Crystal, Symmetry, Functional, Calculated band gap [eV]
Zn3Pt2Sc3, "P-62m, no. 189", DFT-r2SCAN, 0.00
AlPtLaGe2, "I4mm, no. 107", DFT-HSE06, 0.00
AlBe2RbF8, "R-3m, no. 166", DFT-HSE06, 9.06
GeVF4, "Pmn21, no. 31", DFT-HSE06, 3.11
Pu3PaNa3Te8, "R-3m, no. 166", DFT-HSE06, 1.93
Cu2RuMg8, "Immm, no. 71", DFT-r2SCAN, 0.00
Zn2MgSrF8, "Cmmm, no. 65", DFT-HSE06, 7.28
V2NaAsO8, "C2/m, no. 12", DFT-r2SCAN, 2.78